When the step along [001] on the (110) surface of Ir in Fm-3m (unreconstructed, one layer high) is calculated with RPBE on rescaled PBEsol geometries (remark: not checked against measurements; not converged with the slab's thickness or the k-mesh; not resolved from the numerical error), the step-step interaction coefficient A (energy per unit length A/w², terrace width w) is 364 meV Å.